Computed values

When an atomically thin sheet of InScSb6Se8Te4 is calculated with r²SCAN, the enthalpy of mixing from the two-dimensional end members ScSb3Se4Te2 and InSb3Se4Te2 of the same structure type is 2.511 meV/atom.